Simulation summary

| crystal | case | method | remark | result |
|---|---|---|---|---|
| low-cristobalite SiO2(101) with 4.9 single silanol groups per square nanometre | reaction Sn-O-H* + Hf(NMe2)4 → Sn-O-Hf(NMe2)3* + HNMe2 (next cycle's ligand exchange; following O-H* + SnCl4 → O-SnCl3* + HCl and then O-SnCl3* + H2O → O-SnCl2(OH)* + HCl and then O-SnCl2(OH)* + H2O → O-SnCl(OH)2* + HCl and then O-SnCl(OH)2* + H2O → O-Sn(OH)3* + HCl; the grafted Sn is bonded to one O and one OH of the surface), 1.63 nm² surface cell | r²SCAN+rVV10 | not checked against measurements; other bonds change too | reaction energy (from the separated reactants to the separated products) -1.65 eV; reaction energy (from the separated reactants to the adsorbed products, before desorption) -3.27 eV; desorption energy of the gaseous product 1.62 eV |
| amorphous Si3N4 with 4.3 NH2 and 4.3 NH per nm² | reaction [C5H7O2]* + Ru(chd)(CO)3 → [C5H7O2]Ru(chd)(CO)2* + CO (Ru(chd)(CO)3 = tricarbonyl(1,3-cyclohexadiene)ruthenium) at a full inhibitor layer of acetylacetone (enol) (bound by Hacac + NH2* → C5H7O2* + NH3; 3.4 per nm²), less one molecule per cell,, 1.16 nm² cell | r²SCAN+rVV10 | not checked against measurements; its edge-sharing tetrahedra may be unusually reactive; one patch of a glass that a learned potential made; the slab has a lower form | reaction energy (from the separated reactants to the adsorbed products) 0.81 eV |
| otherwise clean GaN(10-10) surface | reaction CH3* → CH2* + H* (decomposition of an adsorbed fragment; the group's H moves to a surface N atom that is three or more bonds from its site, and its C atom bonds to a surface Ga atom that is two bonds from its site) at two bonded surface atoms (Ga-CH3 and N-H), 1.32 nm² surface cell | HSE06-D3(BJ)//r²SCAN+rVV10 | not checked against measurements | reaction energy 0.17 eV |
| the reaction CH* → C* + H* on Ru(0001) | - | optB88-vdW//rev-vdW-DF2 | not checked against measurements | reaction energy (each species adsorbed separately) 0.11 eV |
| Al(CH3CH(CH2)CH3)3Cl* → Al(CH3CH(CH2)CH3)3* + Cl* on the Al-terminated Al3Ta(110) surface | - | rev-vdW-DF2 | this method puts whole depositions too far uphill | reaction energy (each species adsorbed separately) 0.15 eV |
| the reaction AlHCl* → AlCl* + H* on Rh(111) | - | r²SCAN+rVV10//rev-vdW-DF2 | this method puts whole depositions too far uphill; a bond is so stretched that an adsorbate may be little more than its pieces; the slab's lower magnetic state isn't used | reaction energy (each species adsorbed separately) -0.05 eV |
| decomposition of adsorbed TiH(NH)F to adsorbed TiHF and adsorbed NH on N/Ti-terminated TiN(100) | - | r²SCAN+rVV10//rev-vdW-DF2 | this method puts whole depositions too far uphill | reaction energy (each species adsorbed separately) 2.12 eV |
| the reaction Al(acac)(CH3)2* → Al(CH3)2* + acac* on Al/Sc-terminated Al3Sc(111) | acac: acetylacetonate | r²SCAN+rVV10//rev-vdW-DF2 | this method puts whole depositions too far uphill | reaction energy (each species adsorbed separately) 0.07 eV |
| H transfer from CH3CH2OH* to hfac* to form Hhfac* and CH3CH2O* on the Ir(111) surface | Hhfac: hexafluoroacetylacetone (enol), hfac: hexafluoroacetylacetonate | rev-vdW-DF2 | not checked against measurements | reaction energy (each species adsorbed separately) 0.07 eV |
| amorphous Na2Si2O5 | reaction Si-O + H2O → Si-OH + H-O of one molecule with one Si-O bond, at one 1.58 Å bond picked as typical, with the attacked Si bonded to 4 O, and the leaving O to 1 Si and 3 Na at angles of 92°, 108° and 132° to the bond | rev-vdW-DF2 on r²SCAN+rVV10 geometries | the same calculation in r2SCAN+rVV10 missed its lab check on reaction energies; a learned potential made the glass; other bonds change too; the search is unsure in glasses with a metal; the attacked bond doesn't fully break | reaction energy (from the free gas and the empty glass, negative if favourable) 0.14 eV |
| clean C54-TiSi2(001) surface | reaction hexyne → C6H9* + H* (by C-H scission; hexyne = 3-hexyne), 1.57 nm² supercell | rev-vdW-DF2//r²SCAN+rVV10 | not checked against measurements; the slab has a lower form | reaction energy (from the separated reactants to the adsorbed products) -2.51 eV |
| reaction Ru(Me-amd)2(CO)2* → Ru(Me-amd)(CO)2* + Me-amd* on Al-terminated RuAl(100) | Me-amd: N,N'-dimethylacetamidinate | RPBE//rev-vdW-DF2 | this method puts whole depositions too far uphill | reaction energy (each species adsorbed separately) -3.47 eV |
| non-crystalline TiO2 with 4.1 surface OH groups per square nanometer | reaction [C6H6N]* + MoO2Cl2 → Cl* + [C6H6N]MoO2Cl at a full inhibitor layer of aniline (bound by aniline + OH* → C6H6N* + H2O; 2.7 per nm²), less one molecule per cell,, 1.46 nm² supercell | rev-vdW-DF2//r²SCAN+rVV10 | not checked against measurements; one patch of a glass that a learned potential made | reaction energy (from the separated reactants to the adsorbed products) -1.09 eV |
| oxygen atom transfer from adsorbed MoO((CH3)3CN) to the Mo(321) surface leaving adsorbed Mo((CH3)3CN) | - | RPBE//rev-vdW-DF2 | this method puts whole depositions too far uphill | reaction energy (each species adsorbed separately) -0.18 eV |
| MoO2Cl2(a) + Si(a) → MoO2Cl(a) + SiCl(a) on Mo5Si3(110) (Si-terminated) | - | optB88-vdW//rev-vdW-DF2 | this method puts whole depositions too far uphill | reaction energy (each species adsorbed separately) -0.73 eV |
| reaction SiBr3Cl* → SiBr2Cl* + Br* on Si-terminated ZrSi2(021) (axes c < a < b) | - | optB88-vdW//rev-vdW-DF2 | not checked against measurements | reaction energy (each species adsorbed separately) -1.77 eV |
| bond-breaking step that turns adsorbed AlI2 into adsorbed AlI plus iodine adatom on Al/Co-terminated CoAl(110) | - | rev-vdW-DF2 | this method puts whole depositions too far uphill; a bond is so stretched that an adsorbate may be little more than its pieces | reaction energy (each species adsorbed separately) -0.16 eV |
| conversion of surface-bound SiH2OC(CH3)(CHC(CH3)(O)) to surface-bound SiHOC(CH3)(CHC(CH3)(O)) plus one H adatom on the silicon-terminated (011) face of MnP-type RhSi (b the shortest axis, c the longest) | - | optB88-vdW//rev-vdW-DF2 | not checked against measurements | reaction energy (each species adsorbed separately) -0.20 eV |
| amorphous Ta2O5 with 4.7 OH per nm² | reaction O-H* + MoCl5 → O-MoCl4* + HCl at a full inhibitor layer of ethanol (bound by EtOH + OH* → C2H5O* + H2O; 4.7 per nm²), less one molecule per cell,, 1.27 nm² cell | rev-vdW-DF2//r²SCAN+rVV10 | not checked against measurements; a surface atom is drawn up, over an unknown barrier; one patch of a glass that a learned potential made; the slab has a lower form | reaction energy (from the separated reactants to the adsorbed products) -1.17 eV; reaction energy (from the separated reactants to the separated products) -0.99 eV |
| reaction Co(iPr-amd)* + H* → Co* + HiPr-amd* on Si-terminated CoSi2(111) | HiPr-amd: N,N'-diisopropylacetamidine, iPr-amd: N,N'-diisopropylacetamidinate | rev-vdW-DF2 | this method puts whole depositions too far uphill | reaction energy (each species adsorbed separately) 0.57 eV |
| amorphous WO3 with 4.1 OH/nm² (model of the native oxide on W) | reaction Hf(NMe2)4 → HfC8H24N4(H2)* (in which the surface's O-H bond parts, with what it took from the surface in brackets; Hf(NMe2)4 = tetrakis(dimethylamido)hafnium) at a full inhibitor layer of (dimethylamino)trimethylsilane (bound by SiMe3(NMe2) + H* → SiC3H9* + C2H7N; 2.7 per nm²), less one molecule per cell,, 1.46 nm² supercell | r²SCAN+rVV10 | not checked against measurements; one patch of a glass that a learned potential made | reaction energy (from the separated reactants to the adsorbed products) -0.89 eV |
| the reaction Ta(NH3)I2* → Ta(NH2)I2* + H* on N-terminated ε-TaN(10-11) | - | RPBE//rev-vdW-DF2 | this method puts whole depositions too far uphill | reaction energy (each species adsorbed separately) -1.02 eV |
| amorphous HfO2 with 6.7 OH per nm² | reaction O-H* + HfCpCl3 → O-Hf(C5H5)Cl2* + HCl (HfCpCl3 = trichloro(cyclopentadienyl)hafnium), 1.19 nm² cell | ωB97M-V//r²SCAN+rVV10 | not checked against measurements; one patch of a glass that a learned potential made | reaction energy (from the separated reactants to the separated products) -1.18 eV |
| reaction TiCl* + H* → Ti* + HCl* on Al-terminated γ-TiAl(110) | - | rev-vdW-DF2 | this method puts whole depositions too far uphill | reaction energy (each species adsorbed separately) 2.53 eV |